[r²SCAN] strontium tin oxide (Sr₄SnO₅) (space group P2₁/m, #11): magnetic moment = 0.0 μB/atom
[r²SCAN] Au2Al3 (space group R-3m): magnetic moment = 0.0 μB/atom
[r²SCAN+rVV10] YMg₂O₂(PO₄) (space group C2, #5): magnetic moment = 0.0 μB/atom
[r²SCAN] GaGe2Te (space group P-3m1): magnetic moment = 0.0 μB/atom
[r²SCAN] Be2SnSiAs4 (space group I-4): magnetic moment = 0.0 μB/atom
[r²SCAN] potassium zirconium titanium telluride (K₉ZrTi₈Te₁₈) (space group C2, #5): magnetic moment = 0.2 μB/atom
[r²SCAN+U+rVV10] CrWF7 (space group C2221): magnetic moment = 0.0 μB/atom
[r²SCAN] intermetallic HfNbCu₂ (space group R3m, #160): magnetic moment = 0.0 μB/atom
[PBE0] lithium chloride (LiCl) (space group P4₂/mnm, #136): magnetic moment = 0.0 μB/atom
[r²SCAN+rVV10] AgAu5Se3 (space group P-3m1): magnetic moment = 0.0 μB/atom
[r²SCAN] lanthanum scandium hafnium oxide (LaScHfO₅) (space group I4/mmm, #139): magnetic moment = 0.0 μB/atom
[r²SCAN] strontium copper carbide (SrCuC) (space group P1̄, #2) (remark: the magnetic order is undecided): magnetic moment = 0.0 μB/atom
[r²SCAN+rVV10] ordered CuSn₁.₅Si₀.₅N₂ (space group P2₁, #4): magnetic moment = 0.0 μB/atom
[r²SCAN+U] ruthenium tungsten oxide (Ru₂WO₆) (space group P2₁/c, #14): magnetic moment = 0.0 μB/atom
[r²SCAN] Na2TcPb (space group P4/nmm): magnetic moment = 0.0 μB/atom
[r²SCAN+rVV10] CuAu5Se3 (space group P-1): magnetic moment = 0.0 μB/atom
[r²SCAN+rVV10] PO₂ (space group Cmce, #64): magnetic moment = 0.0 μB/atom
[r²SCAN] intermetallic Li₂Pd (space group Fm3̄m, #225): magnetic moment = 0.0 μB/atom
[r²SCAN] strontium zinc titanium nitride (Sr₂Zn₂TiN₄) (space group Ccce, #68): magnetic moment = 0.0 μB/atom
[PBEsol] strontium cobalt nitride (SrCoN) (space group Pbcm, #57) (remark: the magnetic order is undecided): magnetic moment = 0.0 μB/atom
[r²SCAN] BaSiBi (space group C2/m, #12): magnetic moment = 0.0 μB/atom
[r²SCAN] lithium titanium silicide (Li₆TiSi) (space group P4/mbm, #127): magnetic moment = 0.0 μB/atom
[r²SCAN+U] nickel iridium oxide (Ni₃IrO₅) (space group Pm, #6): magnetic moment = 0.0 μB/atom
[r²SCAN] silver zirconium oxide (AgZrO₃) (space group Pc, #7): magnetic moment = 0.0 μB/atom